DFT results

a Ga dangling bond (backed by two As and one O) with added SH near the interface of Al2O3 on Ga-terminated GaAs(001), 0.7 Å into the GaAs from interface 1, the upper cation-terminated (001) face of GaAs against Al2O3
functional: HISS
remark: one site in one model; shallow levels aren't counted; a lower structure may be missing; the passivant also bonds to other atoms
stable charge state across the GaAs band gap: 0.00 e